According to DFT (r2SCAN), a V_S (q = 0) center (site 2 of 3) in a sheet of Bi5SbS3Te6 (30-atom cell, from the pure elements) (remark: doubtful: the cells may differ in a second way, such as a distortion that only some of them made, so their differences needn't come from the stated change) has an E_f of 1.43 eV. According to DFT-PBEsol, a V_S (q = 0) center (site 3 of 3) in Mn2FeS4 [Cm] (28-atom cell, from the pure elements) has an E_f of 2.69 eV. At the DFT (r2SCAN) level, a Cu_Ni (q = 0) center (next to 6 Cu and 6 Ni) in Cu4Ni5 [I4/mmm] (27-atom cell, Ni-rich) shows an E_f of -0.19 eV. According to hybrid DFT (HSE06), a V_O (q = 0) center (next to 3 Ga and 2 Mg) in AlGaMgO4 [C2/m] (42-atom cell, from the pure elements) (remark: doubtful: it includes the strain energy of another functional's geometry) has an E_f of 5.20 eV. At the hybrid DFT (HSE06) level, a V_Si (q = 0) center (10-fold site) in NiRuMo2Si2 [R3m] (24-atom cell, from the pure elements) (remark: doubtful: it includes the strain energy of another functional's geometry) shows an E_f of 3.24 eV. At the hybrid DFT (HSE06) level, a Mo_Pt (q = 0) center (next to 4 Mg and 8 Pt) in Pt6MoMg [P4/mmm] (32-atom cell, from the pure elements) (remark: doubtful: it includes the strain energy of another functional's geometry) shows an E_f of 2.09 eV. According to WC, a V_Ag (q = 0) center (site 1 of 2) in Ag3SiTe4 [Pmn2_1] (32-atom cell, from the pure elements) (remark: doubtful: it includes the strain energy of another functional's geometry) has an E_f of 0.27 eV. At the DFT-PBEsol level, a V_Cu (q = 0) center in CuNi4La [P-6m2] (36-atom cell, from the pure elements) shows an E_f of 0.85 eV. According to DFT-PBEsol, a V_Ag (q = 0) center (site 1 of 10) in SnIn3Ag10Sb2 [Pm] (32-atom cell, from the pure elements) has an E_f of 0.55 eV. According to DFT (r2SCAN), a V_As (q = 0) center in La6As2P3S [C2/m] (36-atom cell, from the pure elements) has an E_f of 3.98 eV. According to DFT (r2SCAN), a neutral C vacancy in Mn2Zr2CGe2 [I4/mmm] (35-atom cell, from the pure elements) has an E_f of 0.74 eV. According to DFT-PBEsol, a neutral Li vacancy (site 5 of 5) in Li3VF6 [C2/c] (60-atom cell, from the pure elements) has an E_f of 2.66 eV. At the DFT-PBEsol level, a neutral Pt vacancy (next to 1 Pt and 4 Sb) in BaPt2Sb2 [C2/m] (40-atom cell, from the pure elements) shows an E_f of 0.62 eV. At the hybrid DFT (HSE06) level, a V_Ge (q = 0) center (site 8 of 12) in Ge6C [R3m] (42-atom cell, C-rich) (remark: doubtful: it includes the strain energy of another functional's geometry) shows an E_f of 2.73 eV. According to DFT-PBEsol, a V_Ni (q = 0) center (next to 4 Fe, 4 Ni and 4 Pt) in Ni3Pt2Fe3 [Pmmm] (32-atom cell, from the pure elements) has an E_f of 1.65 eV. According to MACE-MPA-0 (machine-learned potential), a V_In (q = 0) center in InNaGe [F-43m] (24-atom cell, from the pure elements) has an E_f of 1.40 eV.